DFT results

compound, case, theory, remark, harmonic wavenumber [cm-1]
alpha-cristobalite SiO2 (101) surface carrying 4.9 × 10¹⁴ single silanols/cm², "band of the bend of OH bonded to Hf (mixed with the bend of OH bonded to Hf and Si; one mode per cell) at the reacting site after the step Hf-O-H* + Hf(NMe2)4 → Hf-O-Hf(NMe2)3* + HNMe2 (earlier: HfCl4 binds at O-H and loses Cl as HCl, then H2O replaces the grafted group's Cl with OH, releasing HCl (three times)), 1.6 nm² surface cell", rev-vdW-DF2, "such values missed their lab check in r2SCAN+rVV10; the product may have lower forms; less sure, as it couples to atoms that were held", 559